BPd19Sr16Zn12 in #187, no spin
functional: r2SCAN
V/N: 23.6 A^3/atom

Ca7O32PdSr24 in #160
functional: r2SCAN
incompressibility: 90 GPa

VMnB3 in Cmcm
functional: r2SCAN
density: 5.55 g/cm³
atomization energy per atom: 5.82 eV/atom
density of states at the Fermi energy: 0.237 per eV per atom

N8Zr7 in #2, O at infinite dilution
functional: r2SCAN
E_sol(O_N): -3.34 eV
enthalpy of solution of O substituting for N at the solubility limit: 0.87 eV
volume change per O atom substituting for N: -0.1 Å^3

BKS2 in #167
functional: HSE06
calculated lowest direct bandgap: 3.73 eV

Ba2NbNpO6 in #12
functional: r2SCAN
density: 7.39 g/cm³
E_hull (compound itself excluded from the hull): 37 meV per atom
atomization energy per atom: 6.43 eV/atom
density of states at the Fermi energy: 0.07 per eV per atom

PtTe2 in #164
functional: r²SCAN+D4
E_exf: 23.2 meV/Å^2

CrHf24Si15 in #44
functional: r2SCAN
maximum local moment m_max: 2.72 μ_B
volume magnetization μ0M: 0.04 T
magnitude of the spin polarisation of the Fermi-level density of states: 2 %
energy advantage of parallel spin alignment over the best alternative arrangement: 8 meV per magnetic atom

CsFO3U in #11
functional: HSE06
calculated band-gap energy: 4.00 eV

InN2Zr3(10-12) slab in #194
functional: r2SCAN
surface energy per unit area: 1.65 J/m2

Zr3Si in P42/n, (101) surface
functional: PBEsol
surface energy per unit area: 1.94 J/m2

Hf5NiSn3(10-10) slab in #193, no spin
functional: r2SCAN
vacuum work function: 4.34 eV

Lu3Si4(114) slab in #71
functional: r2SCAN
vacuum work function: 3.87 eV

GaAl3N4 in Pm, Cu on Al's site
functional: the study of a defect (r²SCAN, against HSE06's band edges)
defect formation energy E_f (EF at midgap, most favorable chemical potentials): 3.62 eV

GePb2Se2Te in #156
functional: r²SCAN+rVV10
density: 7.53 g/cm³
E_hull (compound itself excluded from the hull): 40 meV per atom
atomization energy per atom: 3.46 eV/atom

Zr2GeN in P63/mmc, neutral Ge vacancy, Ge-rich
functional: r2SCAN
E_form: 1.89 eV

Sm2Te3 in #62
functional: r²SCAN+rVV10
modulus of rigidity: 30 GPa
tensile modulus: 77 GPa

CHf3Si in #63, Cu at infinite dilution
functional: r2SCAN
solution energy of Cu: 0.41 eV
Cu solution enthalpy at saturation: 0.54 eV
Cu solute misfit volume ΔV: 0.7 Å^3
ΔH_sol(saturation) − ΔH_sol(elemental reference): 0.13 eV

NiO8W2Zn in #13
functional: r²SCAN+U
modulus of rigidity: 65 GPa
tensile modulus: 173 GPa

AcRhSr(201) slab in #62
functional: r2SCAN
vacuum work function: 2.45 eV

Na4O5W(01-2) slab in #2
functional: r2SCAN
surface energy per unit area: 0.71 J/m2

AsAu3Sr2 in #44, H_{i}
functional: r2SCAN
change in the cell's net magnetic moment due to a single hydrogen interstitial: 0.00 μ_B

Ru2SiW(100) slab in #139
functional: r2SCAN
remark: perhaps lowered by a distortion
surface energy per unit area: 1.52 J/m2

BiCu2KS3 in #2, V_{Bi}^0, Bi-rich
functional: r²SCAN+rVV10
E_form: 1.58 eV